When the (110) surface of Pb2SSe in P4mm (18.4 Å film) is calculated with PBEsol, the ⟨d_NN⟩ is 2.824 angstrom, the z_max − z_min of the slab's atomic positions is 15.02 angstrom and the smallest interatomic separation is 2.724 angstrom.

We ran PBE on the (11-20) surface of B2AlP2As in P3m1 (3.5 Å film) and found that its ⟨d_NN⟩ is 1.969 angstrom, its z_max − z_min of the slab's atomic positions is 2.579 angstrom and its smallest interatomic separation is 1.855 angstrom.

We ran PBE on the (010) facet of ordered BiSbTe₂.₅Se₀.₅ in Cm, monoclinic (film 8.6 angstroms in thickness) and found that its ⟨d_NN⟩ is 2.806 angstrom, its z_max − z_min of the slab's atomic positions is 9.943 angstrom and its smallest interatomic separation is 2.696 angstrom.

We ran PBE on the (10-10) surface of hcp Ru in P63/mmc (9.4 Å film) and found that its ⟨d_NN⟩ is 2.624 angstrom, its z_max − z_min of the slab's atomic positions is 7.618 angstrom and its smallest interatomic separation is 2.611 angstrom.

When the (112̄0) facet of CIn₂Te in R3m, rhombohedral (film 3.9 angstroms in thickness) is calculated with PBEsol, the ⟨d_NN⟩ is 2.285 angstrom, the z_max − z_min of the slab's atomic positions is 2.658 angstrom and the smallest interatomic separation is 2.103 angstrom.

We ran PBE on the (010) surface of Na4SbVAs4 in I222 (10.5 Å film) and found that its ⟨d_NN⟩ is 2.642 angstrom, its z_max − z_min of the slab's atomic positions is 10.18 angstrom and its smallest interatomic separation is 2.309 angstrom.

We ran PBEsol on the (112̄0) facet of hcp Fe (film 7.3 angstroms in thickness) (remark: doubtful) and found that its ⟨d_NN⟩ is 2.334 angstrom, its z_max − z_min of the slab's atomic positions is 5.905 angstrom and its smallest interatomic separation is 2.332 angstrom.

We ran PBE on the (001) surface of orthorhombic LaScO3 in Pnma (8.6 Å film) and found that its ⟨d_NN⟩ is 2.129 angstrom, its z_max − z_min of the slab's atomic positions is 7.402 angstrom and its smallest interatomic separation is 2.003 angstrom.

We ran PBE on the (001) facet of rock-salt CrTe (film 11.4 angstroms in thickness) and found that its ⟨d_NN⟩ is 2.810 angstrom, its z_max − z_min of the slab's atomic positions is 8.816 angstrom and its smallest interatomic separation is 2.806 angstrom.

When the (0001) facet of Al₂O₃ in P3₁21, trigonal (film 11.0 angstroms in thickness) is calculated with PBEsol, the ⟨d_NN⟩ is 1.717 angstrom, the z_max − z_min of the slab's atomic positions is 9.544 angstrom and the smallest interatomic separation is 1.669 angstrom.

We ran rev-vdW-DF2 on a two-dimensional crystal of AgAlSb₂Se₅ in P3m1, trigonal (1L nanosheet) and found that its ⟨d_NN⟩ is 2.723 angstrom, its height difference Δz between the highest and lowest atoms is 13.23 angstrom and its cell length a is 3.945 angstrom.

When a two-dimensional crystal of C in Fmmm, orthorhombic (4-layer stack) is calculated with rVV10, the ⟨d_NN⟩ is 1.426 angstrom, the height difference Δz between the highest and lowest atoms is 10.23 angstrom and the average interlayer spacing is 3.411 angstrom.